DFT results

According to DFT (r2SCAN), Ti substituting for Co at the coincidence interface of Si-terminated CoSi2(111) with β-Si3N4(0001) (ground-state solute site, one solute per 0.49 nm² of interface, lattice-matched at 4:1 surface cells with a 0° twist, Si3N4 strained by -1.2% and -1.2%) (remark: an idealized interface, with no sites tried inside the Si3N4) has a shortest Ti-Si distance from the solute of 2.55 Å, a shortest Ti-N distance from the solute of 3.12 Å, a shortest Ti-Co distance from the solute of 3.28 Å, a Bader charge of the Ti solute of 1.25 e, a Hirshfeld magnetic moment of the Ti solute of 0.60 μB and a Voronoi volume of the Ti solute of 16.2 Å³.